DFT results

According to HSE06, an N vacancy near the interface of Si3N4 deposited on the polar faces of Al0.25Ga0.75N (d = 1.5 Å into a-Si3N4 from the metal-polar (0001) Al0.25Ga0.75N interface (#1), site coordinated by 1 Ga and 2 Si) (remark: one site in one model; the defect moves or rebonds away from this site; not converged with the cell's size; this method missed its lab check) has a defect transition level (+1/-1) above E_V of Al0.25Ga0.75N of 2.48 eV, a depth of the (+1/-1) level below the Al0.25Ga0.75N conduction band minimum of 1.24 eV, a +1/-1 trap level above the valence band edge of amorphous Si3N4 of 1.80 eV and an E_c − E(+1/-1), amorphous Si3N4 of 2.64 eV.
According to HISS, a Ga dangling bond (backed by three N) with added Cl near the interface of SiO2 on the polar faces of Al0.25Ga0.75N (0.6 Å into the Al0.25Ga0.75N from interface 1, the metal face, (0001), of Al0.25Ga0.75N against SiO2) (remark: one site in one model; one charge is only metastable; a lower structure may be missing; the passivant also bonds to other atoms; the passivant doesn't stay bonded at the defect; the defect moves or rebonds away from this site; a nearby site is lower; a lower state of another sort isn't counted; the same calculation in HSE06 missed its lab check) has a defect transition level (0/-1) above E_V of Al0.25Ga0.75N of 4.82 eV and a defect transition level (0/-2) above E_V of Al0.25Ga0.75N of 4.66 eV.
According to r2SCAN, interstitial H near the Al2O3/Al0.25Ga0.75N(0001) interface (N-face (000-1) Al0.25Ga0.75N against Al2O3, interface 2, 0.9 Å into the Al0.25Ga0.75N, neighbours 1 N (charge +1) or 2 Al (charge -1)) (remark: one site in one model; a metastable level in HSE06; the H stays a proton, with its electrons on the stack's own atoms; its depth differs with its charge; the same calculation in HSE06 missed its lab check) has a defect transition level (0/-1) above E_V of Al0.25Ga0.75N of 1.37 eV.